Calculated properties

As₄Si₂W [P-6m2, No. 187] | r2SCAN meta-GGA | formation energy from the elements -0.1 eV atom⁻¹
Al₂TiO₅ (aluminum titanate) [Pnma, No. 62] | r2SCAN meta-GGA | formation energy from the elements -3.3 eV atom⁻¹ [experiment: Al2TiO5 (Cmcm): formation enthalpy = -629.9 kcal/mol (298 K)]
Ge₂I₂Te [R-3m, No. 166] | HSE06+D3 | formation energy from the elements -0.2 eV atom⁻¹
ScTaO₄ (scandium tantalate) [I-4m2, No. 119] | r2SCAN meta-GGA | formation energy from the elements -3.5 eV atom⁻¹
Co₂Cu [Immm, No. 71] | r2SCAN meta-GGA | formation energy from the elements 0.1 eV atom⁻¹
SiC (silicon carbide) [Pa-3, No. 205] | r2SCANh | formation energy from the elements 0.2 eV atom⁻¹ [experiment: SiC (β, cubic, F-43m): formation enthalpy = -65.3 kJ/mol (298 K)]
AlGeO3 [P21/c] | HSE06 hybrid DFT | formation energy from the elements -2.3 eV atom⁻¹
GeSiAs [R-3m] | r2SCAN+D4 | formation energy from the elements 0.0 eV atom⁻¹